Simulation summary

## BaCaTi2O6 (Amm2), +1.5% biaxial strain in the (010) plane
r²SCAN results
average electron effective mass: 0.80 m₀

## Ir2PtAl3 (Cmmm)
HISS results
computed bandgap: 0.00 eV

## Cr4ZrSe8 (P-3m1), spins ferromagnetic
vdW-DF2 results
total magnetic moment per atom: 0.85 μB/atom

## AlSe (I4/mmm)
HSE06 results
computed smallest direct gap: 1.931 eV

## GeC (P6_3/mmc)
N12 results
remark: doubtful: it includes the strain energy of another functional's geometry
E_form: 0.80 eV atom⁻¹

## LiAuCl2 (R-3m)
G0W0+BSE results
electron–hole binding energy of the lowest direct excitonic state: 1.348 eV
refractive index n at 589 nm with electron-hole interaction: 1.968

## Cd4SSe3 (P3m1)
PET-OMat-S (machine-learned potential) results
Hill-averaged shear modulus GH: 15.60 GPa
polycrystalline Young's modulus (Hill): 42.11 GPa
c11: 68.27 GPa
c12: 38.77 GPa
c13: 32.38 GPa
c33: 76.95 GPa

## HfZrPtTe6 (P3m1)
rev-vdW-DF2 results
cell volume per atom: 28.5 A^3/atom